Computed values

Q: What does TPSSh give for Mg2CdBN3 (P63/mmc)?
A: The calculated direct band gap is 0.396 eV.

Task: estimate the HSE06+D3 result for monoclinic KH2I (P2_1/m, No. 11).
Answer: calculated direct band gap 5.390 eV

Q: What does HSE give for SrCoO6Br (P312) (+0.5% uniaxial strain along [0001])?
A: The calculated direct band gap is 3.124 eV.

Q: What does evGW0@r²SCAN give for tetragonal cesium cadmium thallium fluoride CsCdTlF4 (I4mm, No. 107)?
A: The calculated direct band gap is 7.247 eV.

Q: What does HSE give for orthorhombic cesium zinc iodide CsZnI3 (Cmc2_1, No. 36) (at 3 GPa)?
A: The calculated direct band gap is 3.902 eV.

Task: estimate the HSEsol+SOC result for rhombohedral CuGaGe2O6 (R3, No. 146) (on the lattice of CuGaSn2O6) (remark: doubtful).
Answer: calculated direct band gap 0.249 eV

Task: estimate the B3LYP result for trigonal cadmium mercury zinc selenide CdHgZn2Se4 (P3m1, No. 156).
Answer: calculated direct band gap 1.280 eV

Task: estimate the HSE result for orthorhombic tin oxide Sn3O4 (Pbam, No. 55).
Answer: calculated direct band gap 1.820 eV